Simulation summary

compound, experimental value, method, remark, density of states within about 0.2 eV of the Fermi level [states/eV per atom], mean Fermi velocity [10⁵ m/s], spin polarisation near the Fermi level [%], largest spin moment on one atom [μB]
rock-salt NiO, "ordered moment 1.8 μB (rock salt, for Ni, approximate)", GGA-PBE, not the ground state, 0.629, 3.424, 1.18, 1.331